We ran HSE06 ΔSCF on r2SCAN geometries on an O atom (of a hydroxyl; neighbours Ga at 1.86 Å (which has 4 O), Ga at 1.90 Å (4 O); H at 1.033 Å; 1.03 Å from the defect) at interstitial H (charge +1; as a hydroxyl; nearest metals Ga at 2.3 Å, Ga at 2.3 Å, Zn at 2.5 Å, In at 2.9 Å and In at 3.0 Å) in amorphous InGaZnO4 of low density (5.53 g/cm³) (remark: a learned potential made the glass; includes a lasting rearrangement of the glass; without the cell's charged background, about 0.2 eV higher per unit of positive charge) and found that its ΔE_B(O 1s) with respect to the pristine-film O average is 1.37 eV.
We ran r2SCAN+rVV10 on O2 adsorbate on F-modified α-cristobalite SiO2(101) (F: 4.9 nm⁻²) (adsorbed without dissociation, 0.61/nm²) (remark: not checked against measurements) and found that its E_ads (negative for stable adsorption) is -0.15 eV.